First-principles data

| Crystal | Symmetry | Case | Method | Result |
|---|---|---|---|---|
| LaIrCo2 | R-3m | on the lattice of LaFeCo2 | optPBE-vdW | theoretical VBM–CBM gap 0.0 eV |
| Ti6PtAl | No. 200 | - | AM05 | formation energy from the elements -0.4 eV atom⁻¹ |